Simulation summary

When the transition state for H diffusion into Al(111) (H areal density 2.0 × 10¹⁴ cm⁻², lowest-energy subsurface site no deeper than 2.15 Å ↔ lowest-energy site at 2.15–4.3 Å depth) is calculated with rev-vdW-DF2, the maximum relaxation distance of any host atom is 0.16 Å and the host-lattice distortion energy E_dist is 0.18 eV. When the gas-phase dissociation BH3(OMe2) → BH2(OMe2) + H is calculated with B2GP-PLYP-D3(BJ)//ωB97X-D3(BJ) (remark: not checked against measurements), the bond dissociation energy at 0 K is 4.28 eV. We ran scalar-relativistic PBE0 on an isolated neutral Ca–Mo atom pair (pair energy minus the sum of the isolated-atom energies, lowest state found) (remark: not checked against measurements) and found that its pair potential V(r) at r = 0.25 Å is 8887.3 eV, its pair potential V(r) at r = 0.3 Å is 5891.3 eV, its pair potential V(r) at r = 0.35 Å is 4058.1 eV, its pair potential V(r) at r = 0.4 Å is 2805.4 eV, its pair potential V(r) at r = 0.45 Å is 2009.1 eV and its pair potential V(r) at r = 0.5 Å is 1482.3 eV. When an O atom (bonded to 2 In and 1 Ga; 2.55 Å from the defect) at interstitial H (charge -1; as H on metal; nearest metals Zn at 1.7 Å, In at 2.0 Å, Ga at 2.7 Å, In at 3.2 Å and In at 3.3 Å) in amorphous mixed oxide of indium, gallium and zinc in the atomic proportions 2:1:1 is calculated with r2SCAN (remark: such values missed their lab check; a learned potential made the glass; usually not the lowest form at this charge), the ¹⁷O C_Q is 5.51 MHz and the η (EFG) is 0.70.